Computed values

crystal & system & functional & remark & ¹⁷O quadrupolar coupling constant C_Q [MHz] \\
\hline
InGaZnO$_{4}$ in the amorphous phase & O atom (bonded to 2 Ga and 1 Zn; 2.89 Å from the defect) at interstitial H (charge -1; as H on metal; nearest metals Zn at 1.7 Å, Zn at 1.8 Å, In at 2.2 Å, Zn at 2.5 Å and In at 3.2 Å) & HSE06 on r2SCAN geometries & such values missed their lab check; a learned potential made the glass; usually not the lowest form at this charge & 3.80 \\